Calculated properties

When TaWMo$_{2}$ (Immm) is calculated with r2SCAN meta-GGA, the free-carrier plasma energy without interband screening is 7.00 eV, the lowest principal unscreened plasma frequency is 6.69 eV, the lowest plasmon energy ħω_pl is 10.84 eV, the LSPR quality factor −ε′/ε″ (λ = 633 nm) is 0.04, the solar-weighted absorptance of an optically thick sample is 35 % and the T$_{lum}$ (film thickness 10 nm) is 16 %.
When Ti$_{5}$Nb$_{5}$V$_{2}$ (C2/m) is calculated with r2SCAN meta-GGA, the formation energy is 0.04 eV per atom.
We ran r2SCAN meta-GGA on NbAgAu$_{2}$ (P4/mmm) and found that its principal EFG component V$_{zz}$ at the Nb site is 1.95 ×10²¹ V/m², its niobium electric field gradient (EFG) asymmetry parameter is 0.00, its absolute value of the nuclear quadrupole coupling constant of niobium is 15.1 MHz, its highest NQR transition frequency for Nb is 2.51 MHz, its principal EFG component V$_{zz}$ at the Ag site is 1.99 ×10²¹ V/m² and its silver electric field gradient (EFG) asymmetry parameter is 0.00.
We ran r²SCAN+rVV10 on C$_{4}$H$_{16}$Cl$_{6}$N$_{2}$Sn (Pnnm) and found that its energy above the hull (EAH) is 66 meV atom⁻¹, its cohesive energy per atom is 3.62 eV per atom, its density is 1.94 g/cm^3 and its DFT+SOC formation energy is -0.549 eV per atom.
We ran r2SCAN meta-GGA on Pd$_{8}$ZnAl$_{2}$ (C2/m) and found that its average QTAIM charge of Pd is -0.55 e, its average QTAIM charge of Zn is 0.52 e and its average QTAIM charge of Al is 1.95 e.
When Zr2AgAu (P4mm) is calculated with r2SCAN meta-GGA (remark: metallic, and in good metals electrons carry most of the heat), the electronic thermal conductivity from the Wiedemann–Franz law at 300 K is 44 W/(m·K), the bulk/shear modulus ratio is 2.26, the longitudinal wave velocity is 4.47 km/s, the sound velocity v$_{T}$ (shear mode) is 2.36 km/s, the mean sound velocity v$_{m}$ is 2.64 km/s, the θ$_{D}$ is 289 K and the minimum phonon thermal conductivity is 0.70 W/(m·K).
We ran r²SCAN+rVV10 shifted to the HSE06 gap on Tl$_{3}$Sb$_{2}$AsTe$_{6}$ (C2/m) and found that its computed optical absorption onset relative to E$_{g}$ is 0.45 eV, its direct optical absorption onset E$_{onset}$ at 10 μm⁻¹ is 1.22 eV, its coefficient of direct absorption for 589 nm light is 130 per μm and its ideal PCE at 0.5 μm absorber thickness (direct transitions only) is 8.6 %.
We ran HSE06 hybrid DFT on CuMgF$_{6}$ (R-3) and found that its max abs(m) in Cu atomic spheres is 0.60 μ_B and its max abs(m) in F atomic spheres is 0.19 μ_B.
When Cs$_{5}$PbS$_{4}$ (Pmmn) is calculated with r²SCAN+rVV10, the first-neighbor distance r(Pb–S) is 2.70 Å and the first-neighbor distance r(Cs–S) is 3.40 Å.
When Ca$_{2}$NiPt$_{4}$Sn$_{3}$ (P-4m2) is calculated with HSE06 hybrid DFT, the computed E$_{gap}$ is 0.00 eV.
We ran r²SCAN+rVV10 on MnTeS (P3m1) and found that its volume is 21.8 Å³/atom.
We ran r2SCAN meta-GGA on CaIn$_{6}$ (P4/nbm) and found that its Ca 3d PDOS at E$_{F}$ (states/eV/Ca atom) is 0.37, its In 5s PDOS at E$_{F}$ (states/eV/In atom) is 0.064 and its In 5p PDOS at E$_{F}$ (states/eV/In atom) is 0.29.
When Mn$_{2}$Pd$_{8}$Zn (C2/m) is calculated with r2SCAN meta-GGA, the computed E$_{gap}$ is 0.00 eV.
When Cu$_{5}$Cl$_{7}$ (P-1) is calculated with HSE06 hybrid DFT, the computed E$_{gap}$ is 0.00 eV.
When sodium pentahydrogen bis(phosphate) (P2$_{1}$/c) is calculated with HSE06 hybrid DFT, the computed E$_{gap}$ is 7.57 eV.
When ordered LaSb$_{0.25}$P$_{0.75}$ (Pmmm) is calculated with r²SCAN+rVV10, the solar-weighted absorptance of an optically thick sample is 65 %, the T$_{lum}$ (film thickness 10 nm) is 48 %, the width of the energy range where the principal components of Re ε differ in sign is 0.00 eV and the average interband ε₂ between 800 and 2500 nm is 10.
We ran r2SCAN meta-GGA on Ag$_{3}$AuSe$_{2}$ (R32) and found that its bulk/shear modulus ratio is 6.41, its longitudinal wave velocity is 2.95 km/s, its sound velocity v$_{T}$ (shear mode) is 1.06 km/s, its mean sound velocity v$_{m}$ is 1.20 km/s, its θ$_{D}$ is 127 K and its minimum phonon thermal conductivity is 0.36 W/(m·K).
When ordered ZrSiSe$_{0.5}$S$_{0.5}$ (P4mm) is calculated with r2SCAN meta-GGA, the Bader volume averaged over Zr sites is 13.2 Å3, the Bader volume averaged over Si sites is 17.8 Å3, the Bader volume averaged over Se sites is 23.7 Å3 and the Bader volume averaged over S sites is 21.9 Å3.
We ran r2SCAN meta-GGA on Ta$_{2}$W$_{3}$ (P4/mmm) and found that its computed E$_{gap}$ is 0.00 eV.
When CNTS (P1) is calculated with r2SCAN meta-GGA, the elastic stiffness constant C$_{24}$ is -1.2 GPa, the elastic stiffness constant C$_{25}$ is -1.3 GPa, the elastic stiffness constant C$_{26}$ is 0.8 GPa, the elastic stiffness constant C$_{34}$ is -0.6 GPa, the elastic stiffness constant C$_{35}$ is -1.0 GPa and the elastic stiffness constant C$_{36}$ is 1.8 GPa.
We ran r2SCAN meta-GGA on ordered ZrFeIrGa$_{0.5}$Al$_{0.5}$ (P-4m2) and found that its ε$_{2}$^inter(0.5 eV) is 46, its ε$_{2}$^inter(0.75 eV) is 38, its ε$_{2}$^inter(1 eV) is 30, its ε$_{2}$^inter(1.25 eV) is 23, its ε$_{2}$^inter(1.5 eV) is 20 and its ε$_{2}$^inter(2 eV) is 12.
We ran r2SCAN meta-GGA on CaPd$_{2}$SbH (Cmcm) and found that its 4d orbital population per Pd atom (occupied states) is 9.4, its occupied Pd 4d band center relative to the Fermi level is -3.31 eV, its 5s orbital population per Sb atom (occupied states) is 1.6, its occupied Sb 5s band center relative to the Fermi level is -10.11 eV, its 5p orbital population per Sb atom (occupied states) is 3.8 and its occupied Sb 5p band center relative to the Fermi level is -3.61 eV.
We ran r2SCAN meta-GGA on TiNi$_{2}$Pd$_{3}$ (Cmmm) and found that its Ti 3d PDOS at E$_{F}$ (states/eV/Ti atom) is 0.61, its Ni 3d PDOS at E$_{F}$ (states/eV/Ni atom) is 1.21 and its Pd 4d PDOS at E$_{F}$ (states/eV/Pd atom) is 0.36.
We ran r2SCAN meta-GGA on Sc3Cu8In (P3m1) and found that its 5p orbital population per In atom (occupied states) is 2.9 and its occupied In 5p band center relative to the Fermi level is -3.23 eV.
When MgRuSb (Pnma) is calculated with r2SCAN meta-GGA, the reflectance at a wavelength of 450 nm is 50 %, the reflectance at a wavelength of 550 nm is 47 %, the reflectance at a wavelength of 633 nm is 45 % and the reflectance at a wavelength of 650 nm is 45 %.
We ran r2SCAN meta-GGA on PdCuP (F-43m) and found that its reflection dip wavelength λ$_{dip}$ is 440 nm and its reflectivity at the dip is 14 %.
When ferroelectric tin hexathiohypodiphosphate is calculated with r2SCAN meta-GGA, the computed dE_g^dir/d ln V is 2.16 eV.
When Sr4AlRuO8 (Cmmm) is calculated with r2SCAN meta-GGA, the AFM–PM transition temperature T$_{N}$ is 40 K, the magnetic transition temperature from mean-field theory (MFT) is 97 K, the θ$_{CW}$ is -100 K, the width of the magnon spectrum is 17 meV and the maximum spin wave speed c$_{max}$ is 10 km/s.
We ran r²SCAN+rVV10 on Ac$_{2}$GeBr$_{2}$ (R-3m) and found that its first-neighbor distance r(Ac–Ge) is 3.18 Å and its first-neighbor distance r(Ac–Br) is 3.21 Å.
We ran r2SCAN meta-GGA on Na3B3O4(OH)4 (Cc) and found that its K$_{0}$ is 48 GPa.
When Rb$_{2}$Co$_{3}$AcF$_{12}$ (R-3) is calculated with r²SCAN+U, the size of the spin moment per cobalt atom with spin-orbit interaction included is 2.83 μ_B and the net μ$_{spin}$ (SOC) is 9.99 μB per formula unit.
When TaNi$_{2}$Au (I-4m2) is calculated with r2SCAN meta-GGA, the ε$_{2}$^inter(0.5 eV) is 29, the ε$_{2}$^inter(0.75 eV) is 23, the ε$_{2}$^inter(1 eV) is 18, the ε$_{2}$^inter(1.25 eV) is 19, the ε$_{2}$^inter(1.5 eV) is 23 and the ε$_{2}$^inter(2 eV) is 27.